{"compound": "monoclinic Li₅CuP₂O₈", "space_group": "Pm, No. 6", "method": "r2SCAN", "r2SCAN band gap before spin-orbit correction [eV]": 2.46}
{"compound": "monoclinic K₄Mo₅O₁₅(SeO₃)₂·2H₂O", "space_group": "C2, No. 5", "method": "r2SCAN", "r2SCAN band gap before spin-orbit correction [eV]": 3.14}
{"compound": "α-ammonium dinitramide (N₄H₄O₄)", "method": "r2SCAN", "r2SCAN band gap before spin-orbit correction [eV]": 3.11}
{"compound": "Ba3SiI2", "space_group": "Fddd", "method": "r2SCAN", "r2SCAN band gap before spin-orbit correction [eV]": 0.31}
{"compound": "monoclinic BiNF₃", "space_group": "C2/c, No. 15", "method": "r2SCAN", "r2SCAN band gap before spin-orbit correction [eV]": 5.65}
{"compound": "Li2ZnSnSe4", "space_group": "Pc", "method": "r2SCAN", "r2SCAN band gap before spin-orbit correction [eV]": 2.07, "observed": "band gap = 1.87 eV (monoclinic)"}
{"compound": "C16H8Ag2F6N2O4", "space_group": "C2/c", "method": "r2SCAN", "r2SCAN band gap before spin-orbit correction [eV]": 1.43}
{"compound": "trigonal SnCa₂I₆", "space_group": "P-31m, No. 162", "method": "r2SCAN", "r2SCAN band gap before spin-orbit correction [eV]": 3.11}
{"compound": "monoclinic Nb₂Ca₄O₉", "space_group": "P2₁/c, No. 14", "method": "r2SCAN", "r2SCAN band gap before spin-orbit correction [eV]": 3.90}
{"compound": "rhombohedral PbBa₂B₆O₁₂", "space_group": "R-3, No. 148", "method": "r2SCAN", "r2SCAN band gap before spin-orbit correction [eV]": 4.54}
{"compound": "metavariscite (AlPO₄·2H₂O)", "method": "r2SCAN", "r2SCAN band gap before spin-orbit correction [eV]": 6.39}
{"compound": "C8H16Cl2O2Pt", "space_group": "C2/c", "method": "r2SCAN", "r2SCAN band gap before spin-orbit correction [eV]": 3.24}
{"compound": "rhombohedral InNaBr₃", "space_group": "R3, No. 146", "method": "r2SCAN", "r2SCAN band gap before spin-orbit correction [eV]": 2.01}
{"compound": "monoclinic C₁₃H₁₀N₄S", "space_group": "C2/c, No. 15", "method": "r2SCAN", "r2SCAN band gap before spin-orbit correction [eV]": 1.54}
{"compound": "ferruccite (sodium tetrafluoroborate)", "method": "r2SCAN", "r2SCAN band gap before spin-orbit correction [eV]": 9.11}
{"compound": "Li6NBr3", "space_group": "Fm-3m", "method": "r2SCAN", "r2SCAN band gap before spin-orbit correction [eV]": 2.81}
{"compound": "CsScCl2F2", "space_group": "P4/mmm", "method": "r2SCAN", "r2SCAN band gap before spin-orbit correction [eV]": 4.89}
{"compound": "CaLa2F8", "space_group": "C2/m", "method": "r2SCAN", "r2SCAN band gap before spin-orbit correction [eV]": 7.04}
{"compound": "orthorhombic Ce₂Cs₂S₅", "space_group": "Cmce, No. 64", "method": "r2SCAN", "r2SCAN band gap before spin-orbit correction [eV]": 0.72}
{"compound": "wurtz-kesterite SnCdAg₂S₄", "method": "r2SCAN", "r2SCAN band gap before spin-orbit correction [eV]": 0.93}
{"compound": "orthorhombic In₂PbO₅", "space_group": "Cmcm, No. 63", "method": "r2SCAN", "r2SCAN band gap before spin-orbit correction [eV]": 0.81}
{"compound": "orthorhombic AlCd₂NaF₈", "space_group": "Cmmm, No. 65", "method": "r2SCAN", "r2SCAN band gap before spin-orbit correction [eV]": 4.98}
{"compound": "tetragonal potassium μ-oxo-bis(pentachlororuthenate(IV)) (K₄Ru₂OCl₁₀)", "space_group": "I4/mmm, No. 139", "method": "r2SCAN", "r2SCAN band gap before spin-orbit correction [eV]": 0.75}
{"compound": "BaPdSc2Se4", "space_group": "Cmcm", "method": "r2SCAN", "r2SCAN band gap before spin-orbit correction [eV]": 0.56}